At the r2SCAN meta-GGA level, WMo (Amm2, #38) (+1.5% strain applied along the [010] axis) shows a density of states within about 0.2 eV of the Fermi level of 0.465 states/eV per atom.
According to DFT (PBEsol), CaMnFeP2 (I-4m2, #119) (biaxially strained by +2% in the (001) plane) has a density of states within about 0.2 eV of the Fermi level of 0.799 states/eV per atom, an energy relative to the unstrained cell of 9.975 meV/atom and a mean in-plane stress, positive in tension of 5.684 GPa.
According to rev-vdW-DF2, B2 RuAl (biaxially strained by +2% in the (111) plane, cell otherwise fixed) has a density of states within about 0.2 eV of the Fermi level of 0.848 states/eV per atom, a mean Fermi velocity of 5.266 10⁵ m/s, an energy relative to the unstrained cell of 15.82 meV/atom and a mean in-plane stress, positive in tension of 8.831 GPa.
According to DFT (PBE), CSi2 (P-3m1, #164) (-0.75% strain applied along the [11-20] axis) has a density of states within about 0.2 eV of the Fermi level of 0.223 states/eV per atom.
At the r2SCAN meta-GGA level, TiMo3N4 (P-6m2, #187) (biaxially strained by +1.5% in the (0001) plane) shows a density of states within about 0.2 eV of the Fermi level of 0.465 states/eV per atom.
According to revTPSS, Na4Au2CS (Amm2, #38) (remark: doubtful) has a density of states within about 0.2 eV of the Fermi level of 0.038 states/eV per atom.
According to DFT-LDA, TiIrGe2 (Pmn21, #31) has a density of states within about 0.2 eV of the Fermi level of 0.609 states/eV per atom.
At the PBE+rVV10L level, Ru2Br3I3 (Amm2, #38) shows a density of states within about 0.2 eV of the Fermi level of 0.761 states/eV per atom.
At the r2SCAN meta-GGA level, AuNiPdSn (P3m1) (+2.4% biaxial strain in the (11-20) plane) shows a density of states within about 0.2 eV of the Fermi level of 0.463 states/eV per atom and a mean Fermi velocity of 5.090 10⁵ m/s.
At the r2SCAN meta-GGA level, Pb2CoMgO4 (P4/mmm, #123) shows a density of states within about 0.2 eV of the Fermi level of 0.275 states/eV per atom, a spin polarisation near the Fermi level of 18.14 % and a largest spin moment on one atom of 0.440 μB.
At the PBE+SOC level, CuSe (P4/nmm, #129) (biaxially strained by +1.6% in the (001) plane) shows a density of states within about 0.2 eV of the Fermi level of 0.713 states/eV per atom.
According to RPBE, CSn5 (P3m1) has a density of states within about 0.2 eV of the Fermi level of 0.295 states/eV per atom.
At the PBE+D3(BJ) level, VHfTaS6 (P3m1, #156) shows a density of states within about 0.2 eV of the Fermi level of 0.345 states/eV per atom, a spin polarisation near the Fermi level of 36.53 % and a largest spin moment on one atom of 1.099 μB.
According to DFT-LDA, ReSSe (P63mc) (at 3 GPa) (remark: doubtful: the k-mesh, or the interpolation on it, may be too coarse) has a density of states within about 0.2 eV of the Fermi level of 0.681 states/eV per atom.
According to r2SCAN meta-GGA, Ta2WCN2 (Amm2, #38) (biaxially strained by +1.6% in the (100) plane) has a density of states within about 0.2 eV of the Fermi level of 0.047 states/eV per atom.
According to r2SCAN meta-GGA, Eu6AgIn (P-6m2, #187) (remark: doubtful) has a density of states within about 0.2 eV of the Fermi level of 0.844 states/eV per atom and a spin polarisation near the Fermi level of 42.42 %.
At the DFT (PBEsol) level, NbTiO4 (P4/mmm) (+0.8% uniaxial strain along [001]) shows a density of states within about 0.2 eV of the Fermi level of 0.625 states/eV per atom, a spin polarisation near the Fermi level of 91.99 %, a largest spin moment on one atom of 0.377 μB, an energy relative to the unstrained cell of 0.989 meV/atom and a uniaxial stress, positive in tension of 4.163 GPa.
At the r2SCAN meta-GGA level, TaMoSe2Te2 (P-6m2) shows a density of states within about 0.2 eV of the Fermi level of 0.532 states/eV per atom.
According to DFT (PBE), TaGe (Fm-3m, #225) has a density of states within about 0.2 eV of the Fermi level of 0.596 states/eV per atom, a shear modulus (Hill average) of 61.53 GPa, a Young's modulus (Hill average) of 162.6 GPa, an elastic constant C11 of 367.3 GPa, an elastic constant C12 of 43.32 GPa and an elastic constant C44 of 27.80 GPa.
At the DFT-LDA level, Ni2OSI2 (Pmm2, #25) shows a density of states within about 0.2 eV of the Fermi level of 0.547 states/eV per atom.
At the rev-vdW-DF2 level, Pb2CrN2 (I4/mmm, #139) shows a density of states within about 0.2 eV of the Fermi level of 0.356 states/eV per atom and a largest spin moment on one atom of 2.148 μB.
According to DFT (PBEsol), ZrWC2 (Pmm2, #25) has a density of states within about 0.2 eV of the Fermi level of 0.769 states/eV per atom and a mean Fermi velocity of 2.922 10⁵ m/s.
At the DFT (PBE) level, WRuO4 (Cmmm, #65) (biaxially strained by +2% in the (010) plane, cell otherwise fixed) shows a density of states within about 0.2 eV of the Fermi level of 0.509 states/eV per atom, an energy relative to the unstrained cell of 17.66 meV/atom and a mean in-plane stress, positive in tension of 11.70 GPa.
According to DFT-LDA, TiVS4 (P-3m1) (-2.4% biaxial strain in the (0001) plane, other dimensions held) has a density of states within about 0.2 eV of the Fermi level of 0.544 states/eV per atom, a spin polarisation near the Fermi level of 2.67 % and a largest spin moment on one atom of 0.212 μB.
According to r2SCAN meta-GGA, Ca3Pb (Pm-3m) (+0.8% uniaxial strain along [001]) (remark: doubtful: differences from other cells or methods may come from unequal k-meshes, smearings or other settings) has a density of states within about 0.2 eV of the Fermi level of 0.142 states/eV per atom, an energy relative to the unstrained cell of 2.105 meV/atom and a uniaxial stress, positive in tension of 0.461 GPa.
According to DFT (PBEsol), PbSn (F222, #22) (biaxially strained by +0.5% in the (100) plane) has a density of states within about 0.2 eV of the Fermi level of 0.545 states/eV per atom, an energy relative to the unstrained cell of 0.430 meV/atom and a mean in-plane stress, positive in tension of 0.526 GPa.
At the r2SCAN+rVV10 level, MoAsI (R3m, #160) (+2% strain applied along the [1-100] axis) shows a density of states within about 0.2 eV of the Fermi level of 0.221 states/eV per atom and a mean Fermi velocity of 3.466 10⁵ m/s.
According to r2SCAN meta-GGA, AuAg (Pm, #6) has a density of states within about 0.2 eV of the Fermi level of 0.241 states/eV per atom.
At the DFT (PBEsol) level, PdAg3 (I4/mmm, #139) shows a density of states within about 0.2 eV of the Fermi level of 0.297 states/eV per atom and a mean Fermi velocity of 9.833 10⁵ m/s.
At the RPBE level, ZrTiSi2 (Pmn21, #31) shows a density of states within about 0.2 eV of the Fermi level of 0.297 states/eV per atom.
According to DFT-LDA, Ti3AuC (Pm-3m) has a density of states within about 0.2 eV of the Fermi level of 0.520 states/eV per atom.
At the r2SCAN meta-GGA level, ZnSiN2 (P-6m2) shows a density of states within about 0.2 eV of the Fermi level of 0.258 states/eV per atom and a mean Fermi velocity of 5.162 10⁵ m/s.